{"formula": "TlGaSeTe", "sg": "R3m", "case": "sheet, 1 layer", "xc": "PBE+D3(BJ)", "mean distance to the nearest neighbour [Å]": 2.656, "height between the outermost atoms [Å]": 5.305, "lattice constant a [Å]": 4.063}